Computed values

- surface reaction NH2NH_ads → NHNH_ads + H_ads on single-crystal Ir(111): RPBE//rev-vdW-DF2 (remark: not checked against measurements) reaction energy E_rxn, non-interacting separate adsorbates 0.18 eV